First-principles data

compound & symmetry & method & result & measured \\
\hline
TiZn5Sb & P4/mmm & DFT (PBEsol) & elastic tensor component C33 143.3 GPa; elastic tensor component C44 50.85 GPa; isotropic Poisson ratio (VRH) 0.290; polycrystalline P-wave velocity 4.545 km s⁻¹; speed of sound (shear waves, polycrystal) 2.470 km s⁻¹; Debye temperature from elastic constants 319.7 K & - \\
Lu4CNO2 & I4/mmm & DFT (PBEsol) & elastic tensor component C33 406.9 GPa; elastic tensor component C44 121.6 GPa; isotropic Poisson ratio (VRH) 0.190; polycrystalline P-wave velocity 5.418 km s⁻¹; speed of sound (shear waves, polycrystal) 3.353 km s⁻¹; Debye temperature from elastic constants 467.6 K & - \\
trigonal TiAs2O6F2 & P-3 & rVV10 & elastic tensor component C33 33.72 GPa; elastic tensor component C44 15.14 GPa; isotropic Poisson ratio (VRH) 0.205 & - \\
trigonal CsLaS2O8 & P-3m1 & DFT (PBEsol) & elastic tensor component C33 21.86 GPa; elastic tensor component C44 9.07 GPa; isotropic Poisson ratio (VRH) 0.279; polycrystalline P-wave velocity 3.275 km s⁻¹; speed of sound (shear waves, polycrystal) 1.812 km s⁻¹; Debye temperature from elastic constants 222.3 K & - \\
tetragonal CaLaRu2Sn2 & P4mm & DFT (PBEsol) & elastic tensor component C33 104.9 GPa; elastic tensor component C44 16.79 GPa; isotropic Poisson ratio (VRH) 0.300; polycrystalline P-wave velocity 3.987 km s⁻¹; speed of sound (shear waves, polycrystal) 2.132 km s⁻¹; Debye temperature from elastic constants 246.6 K & - \\
tetragonal NbCo3Al2 & P4/mmm & DFT-LDA & elastic tensor component C33 341.3 GPa; elastic tensor component C44 139.7 GPa; isotropic Poisson ratio (VRH) 0.273; polycrystalline P-wave velocity 7.037 km s⁻¹; speed of sound (shear waves, polycrystal) 3.930 km s⁻¹; Debye temperature from elastic constants 572.1 K & - \\
tetragonal YPd5Sn & P4/mmm & DFT (PBEsol) & elastic tensor component C33 190.4 GPa; elastic tensor component C44 69.10 GPa; isotropic Poisson ratio (VRH) 0.339; polycrystalline P-wave velocity 4.604 km s⁻¹; speed of sound (shear waves, polycrystal) 2.272 km s⁻¹; Debye temperature from elastic constants 292.3 K & - \\
TiSiC2 & R3m & DFT (r2SCAN) & elastic tensor component C33 388.1 GPa; elastic tensor component C44 35.40 GPa; isotropic Poisson ratio (VRH) 0.321; polycrystalline P-wave velocity 9.103 km s⁻¹; speed of sound (shear waves, polycrystal) 4.673 km s⁻¹; Debye temperature from elastic constants 685.9 K & - \\
tetragonal W2InSi3 & P4mm & DFT (PBEsol) & elastic tensor component C33 285.4 GPa; elastic tensor component C44 164.6 GPa; intraband plasma frequency ωp (isotropic average) 2.978 eV; free-carrier plasma energy in the ab plane 3.602 eV; ωp ∥ c 0.807 eV; mean ρ0 × λ over crystal directions 21.49 10⁻¹⁶ Ω m² & - \\
trigonal SrGaAs & P3m1 & DFT (PBEsol) & elastic tensor component C33 54.95 GPa; elastic tensor component C44 37.17 GPa; isotropic Poisson ratio (VRH) 0.276; polycrystalline P-wave velocity 3.902 km s⁻¹; speed of sound (shear waves, polycrystal) 2.169 km s⁻¹; Debye temperature from elastic constants 245.0 K & - \\
AgBiF4 & I41/amd & CAM-B3LYP & elastic tensor component C33 138.7 GPa; elastic tensor component C44 23.49 GPa; isotropic Poisson ratio (VRH) 0.365; polycrystalline P-wave velocity 3.944 km s⁻¹; speed of sound (shear waves, polycrystal) 1.817 km s⁻¹; Debye temperature from elastic constants 245.0 K & - \\
tetragonal BeAg2SnTe4 & I-42m & DFT (PBEsol) & elastic tensor component C33 67.04 GPa; elastic tensor component C44 22.64 GPa; frequency of the highest optical mode at Γ in the computed cell 461.7 1/cm; isotropic Poisson ratio (VRH) 0.352; polycrystalline P-wave velocity 3.411 km s⁻¹; speed of sound (shear waves, polycrystal) 1.630 km s⁻¹ & - \\
tetragonal CaIrRuSn2 & I-4m2 & DFT (PBEsol) & elastic tensor component C33 156.8 GPa; elastic tensor component C44 22.05 GPa; isotropic Poisson ratio (VRH) 0.365; polycrystalline P-wave velocity 4.013 km s⁻¹; speed of sound (shear waves, polycrystal) 1.851 km s⁻¹; Debye temperature from elastic constants 223.6 K & - \\
rhombohedral Cd3HgS3Te & R3m & DFT (PBEsol) & elastic tensor component C33 83.71 GPa; elastic tensor component C44 13.61 GPa; isotropic Poisson ratio (VRH) 0.369; polycrystalline P-wave velocity 3.587 km s⁻¹; speed of sound (shear waves, polycrystal) 1.634 km s⁻¹; Debye temperature from elastic constants 182.7 K & - \\
tetragonal CaTiIr2Ge & I-4m2 & DFT (PBEsol) & elastic tensor component C33 245.0 GPa; elastic tensor component C44 32.09 GPa; intraband plasma frequency ωp (isotropic average) 3.508 eV; free-carrier plasma energy in the ab plane 3.474 eV; ωp ∥ c 3.574 eV; mean ρ0 × λ over crystal directions 14.56 10⁻¹⁶ Ω m² & - \\
Ga2O3 & R-3 & DFT (PBEsol) & elastic tensor component C33 248.6 GPa; elastic tensor component C44 61.75 GPa; isotropic Poisson ratio (VRH) 0.288; polycrystalline P-wave velocity 6.889 km s⁻¹; speed of sound (shear waves, polycrystal) 3.757 km s⁻¹; Debye temperature from elastic constants 575.2 K & Ga2O3 (C2/m): Debye temperature = 738 K; Ga2O3 (β, C2/m): Poisson's ratio = 0.295 (Voigt average from measured single-crystal stiffnesses) \\
tetragonal MgRh2PdB & P4/mmm & DFT (PBEsol) & elastic tensor component C33 347.3 GPa; elastic tensor component C44 52.43 GPa; intraband plasma frequency ωp (isotropic average) 3.819 eV; free-carrier plasma energy in the ab plane 3.911 eV; ωp ∥ c 3.627 eV; mean ρ0 × λ over crystal directions 10.50 10⁻¹⁶ Ω m² & - \\
TiMoRu3Ni3 & P4mm & DFT (PBEsol) & elastic tensor component C33 360.7 GPa; elastic tensor component C44 161.2 GPa; isotropic Poisson ratio (VRH) 0.295; polycrystalline P-wave velocity 6.445 km s⁻¹; speed of sound (shear waves, polycrystal) 3.474 km s⁻¹; Debye temperature from elastic constants 495.3 K & - \\
tetragonal Zr5Co & P4/mmm & hybrid DFT (HSE06) & elastic tensor component C33 139.5 GPa; elastic tensor component C44 53.95 GPa; isotropic Poisson ratio (VRH) 0.325; polycrystalline P-wave velocity 4.877 km s⁻¹; speed of sound (shear waves, polycrystal) 2.483 km s⁻¹; Debye temperature from elastic constants 301.9 K & - \\
Mg2ZrAu4Ge & P4/mmm & DFT (PBEsol) & elastic tensor component C33 144.8 GPa; elastic tensor component C44 38.65 GPa; isotropic Poisson ratio (VRH) 0.364; polycrystalline P-wave velocity 3.567 km s⁻¹; speed of sound (shear waves, polycrystal) 1.650 km s⁻¹; Debye temperature from elastic constants 211.2 K & - \\
TiSnTaSe6 & P3m1 & HSE06+D3(BJ) & elastic tensor component C33 62.12 GPa; elastic tensor component C44 19.54 GPa; isotropic Poisson ratio (VRH) 0.225 & - \\
rhombohedral CsNa2YCl6 & R3 & DFT (r2SCAN) & elastic tensor component C33 27.28 GPa; elastic tensor component C44 6.87 GPa; isotropic Poisson ratio (VRH) 0.316; polycrystalline P-wave velocity 3.131 km s⁻¹; speed of sound (shear waves, polycrystal) 1.625 km s⁻¹; Debye temperature from elastic constants 175.1 K & - \\
tetragonal Li2CaSiSe4 & I-4 & DFT (PBEsol) & elastic tensor component C33 39.69 GPa; elastic tensor component C44 8.44 GPa; isotropic Poisson ratio (VRH) 0.393; polycrystalline P-wave velocity 3.547 km s⁻¹; speed of sound (shear waves, polycrystal) 1.488 km s⁻¹; Debye temperature from elastic constants 170.2 K & - \\
rhombohedral RbCd2BO3Cl2 & R32 & HISS & elastic tensor component C33 22.52 GPa; elastic tensor component C44 5.07 GPa; frequency of the highest optical mode at Γ in the computed cell 1294 1/cm; isotropic Poisson ratio (VRH) 0.324; polycrystalline P-wave velocity 3.450 km s⁻¹; speed of sound (shear waves, polycrystal) 1.759 km s⁻¹ & - \\